First-principles data

Crystal & Symmetry & Case & Theory & Remark & Surface energy σ [J/m^2] \\
\hline
Br$_4$Cs$_5$H & I4/mmm, #139 & (100) facet, 10.1 Å slab & HSE & - & 0.15 \\
PPd$_4$ & I4$_1$/a, #88 & (110) facet, 7.2 Å slab & r2SCAN+rVV10 & - & 1.69 \\
Si$_4$Ta$_3$Zr$_2$ & P2$_1$/c, #14 & (010) facet, 6.8 Å slab & r²SCAN & - & 2.67 \\
manganese gallium oxide & C2/m, #12 & (110) facet, 11.5 Å slab & GGA-PBEsol & not the ground state & 0.96 \\
B$_2$TiW & Pmc2$_1$, #26 & (010) facet, 9.0 Å slab & BLYP & doubtful: it includes the strain energy of another functional's geometry & 3.04 \\
Pd2AgSb & Fm-3m & (110) surface, 9.1 Å film & r²SCAN & - & 0.79 \\
FeAl6Si2 & P-62m & (10-10) surface, 17.3 Å film & BEEF-vdW & doubtful: it includes the strain energy of another functional's geometry & 0.95 \\
GeO$_4$U & I4$_1$/a, #88 & (001) facet, 5.5 Å slab & PBEsol+SOC & - & 0.97 \\